Formula; Space group; Theory; Remark; Pugh's ductility index (B/G); Longitudinal sound velocity [km/s]; Transverse wave speed c_T [km/s]; Mean acoustic wave velocity [km/s]; Debye temp. [K]; κ_min [W m-1 K-1]
double perovskite NbLaCa₂O₆; -; DFT (r2SCAN); -; 2.13; 6.67; 3.58; 4.00; 495; 1.3
TiNb5C5; C2/m; DFT (r2SCAN); metallic, and in good metals electrons carry most of the heat; 1.58; 8.27; 4.85; 5.37; 700; 1.9
InCuPtZr; F4̄3m; DFT (r2SCAN); metallic, and in good metals electrons carry most of the heat; 3.85; 4.33; 1.90; 2.14; 247; 0.68
VZnO₃; P1̄; r²SCAN+U; -; 2.16; 4.75; 2.54; 2.83; 353; 0.96